{"formula": "Na4SiCN4", "sg": "No. 12", "xc": "DFT-r2SCAN", "remark": "doubtful: it includes the strain energy of another functional's geometry", "ΔH_mix relative to Na2CN2 (C2/m) and Na2SiN2 (C2/m) [meV per atom]": 27.34}